Computed values

We ran revPBE on SnSiSe4 [#216] and found that its frequency of the lowest Γ-point optical mode (negative values denote imaginary frequencies) is -74.14 cm-1.